r2SCAN predicts that monoclinic Zr8TiHf3N4 (C2/m) has a mean nearest-neighbour (NN) distance of hafnium for a coordination number of 2 of 2.176 Å and a mean nearest-neighbour (NN) distance of titanium for a coordination number of 2 of 2.075 Å.